Calculated properties

formula  case  functional  remark  result
Pca2₁ ZrO₂ with 12.5% Nd on cation sites, compensated by vacancies on 3.12% of O sites  zero stress, one Zr₂₈Nd₄O₆₂ special quasirandom structure (SQS)  r2SCAN+rVV10  the polar phase is strongly distorted  mean Born effective charge of Nd 4.14 e; mean Born effective charge of Zr 5.34 e; mean Born effective charge of O -2.68 e
P21/c HfO₂ with 6.25% of the cations replaced by Nd, charge-balanced by O vacancies at 1.56% site concentration  film constrained in plane to the (111) net of the polar phase, biaxially strained by +2%, own lowest-energy orientation, alloy modeled by one Hf₃₀Nd₂O₆₃ SQS  r2SCAN+rVV10  -  mean Born effective charge of Nd 4.14 e; mean Born effective charge of Hf 5.13 e; mean Born effective charge of O -2.58 e